Simulation summary

formula, symmetry, system, functional, remark, result
ordered ZnSe0.25S0.75, No. 215, "Ge-on-S substitution, alloy with an ordered atomic arrangement", DD-RSH-CAM, -, trap level E_t − E_v (+/4+) 1.01 eV; trap depth E_c − E_t (+/4+) 2.69 eV; trap level E_t − E_v (0/+) 1.31 eV; trap depth E_c − E_t (0/+) 2.39 eV; trap level E_t − E_v (−/0) 2.34 eV; trap depth E_c − E_t (−/0) 1.36 eV
Hf1 O2, No. 29, "C-on-O substitution, O site in a shell of 3 Hf, mean radius 2.10 Å, charge states 0 and -1 with net moments of 0 μB and 1 μB respectively, the -1 state being metastable", r²SCAN, this method missed its lab check, trap level E_t − E_v (−/0) 2.15 eV; trap depth E_c − E_t (−/0) 2.79 eV
hafnon (HfSiO4), -, Zr-on-Si substitution, HSE, less sure for a partly filled d or f shell; a charge may not be stable; the carriers may be the host's own; the host's gap may be too narrow, trap level E_t − E_v (4−/2−) 6.98 eV; trap depth E_c − E_t (4−/2−) 0.27 eV
Ga1 P1, -, "complex formed by a Ga vacancy and a Cd-on-Ga substitution, lowest-energy configuration for each charge state", DD-r2SCAN, the pair may not be bound; not checked against measurements, "trap level E_t − E_v (4−/3−) 1.76 eV; pressure dependence of the (-3/-4) level above E_V, d(E_T − E_V)/dP 15 meV/GPa; pressure coefficient of E_C − ε(-3/-4) -33 meV/GPa"
YAG (Y3Al5O12), No. 230, K-on-Y substitution, r2SCAN with HSE06 band edges + a polaron self-interaction correction, the host's gap may be too narrow, trap level E_t − E_v (2−/−) 2.12 eV; trap depth E_c − E_t (2−/−) 4.14 eV
single interstitial Mo atom in a-Zn2SiO4, -, mean of per-cell minimum-energy sites, r2SCAN+rVV10 on r2SCAN geometries, not checked against measurements; a learned potential made the glass, trap level E_t − E_v (3+/4+) 0.81 eV
α-quartz SiO2, No. 154, "complex formed by a Li interstitial and a C-on-O substitution, M_tot = 0 μ_B at q = +3, M_tot = 1 μ_B at q = +2", HISS, the same atoms are lower as another defect; one charge is never the lowest (negative U); the pair isn't bound at some charges; an unsure charge correction; this method missed its lab check, trap level E_t − E_v (2+/3+) 2.03 eV; trap depth E_c − E_t (2+/3+) 6.95 eV
rutile SnO2, P42/mnm, "Pd on Sn's site, in its lowest form at each charge", HSEsol, not checked against measurements, "trap level E_t − E_v (−/0) 2.99 eV; pressure dependence of the (0/-1) level above E_V, d(E_T − E_V)/dP 28 meV/GPa; pressure coefficient of E_C − ε(0/-1) 25 meV/GPa"
β-Ga2O3, No. 12, "complex formed by an O vacancy and an Al-on-Ga substitution, with the Ga site 6-coordinated by O (⟨d⟩ = 2.00 Å) and the O site 3-coordinated by Ga (⟨d⟩ = 1.87 Å), net spin moment 1 μ_B at q = +1, 0 μ_B at q = 0, q = +1 metastable", r²SCAN, one charge is never the lowest (negative U); the pair isn't bound at some charges; this method missed its lab check, trap level E_t − E_v (0/+) 1.17 eV; trap depth E_c − E_t (0/+) 1.85 eV
rutile MgF2, P42/mnm, interstitial Pt, r2SCAN with HSE06 band edges, "a lower state may be missing; spin-orbit coupling matters here, and is left out; less sure for a partly filled d or f shell; an unsure finite-size correction; the host's gap may be too narrow", trap level E_t − E_v (2+/3+) 1.97 eV; trap depth E_c − E_t (2+/3+) 7.50 eV; trap level E_t − E_v (+/2+) 3.85 eV; trap depth E_c − E_t (+/2+) 5.62 eV
ordered Ga0.875Al0.125As, No. 216, "Nb-on-Ga substitution, ordered alloy, Wyckoff position 4a, coordinated by 4 As at an average distance of 2.46 Å", r2SCAN with HSE06 band edges, "spin-orbit coupling matters here, and is left out; less sure for a partly filled d or f shell; a charge may not be stable", trap level E_t − E_v (+/2+) 0.01 eV; trap depth E_c − E_t (+/2+) 1.47 eV
monoclinic ZrO2, P21/c, "Mg on Zr's site next to Mg on Zr's site, in its lowest form at each charge", r²SCAN, the pair may not be bound; its two charges lie on unlike sites or axes; not checked against measurements, "trap level E_t − E_v (4−/2−) 1.15 eV; pressure dependence of the (-2/-4) level above E_V, d(E_T − E_V)/dP 18 meV/GPa; pressure coefficient of E_C − ε(-2/-4) -17 meV/GPa"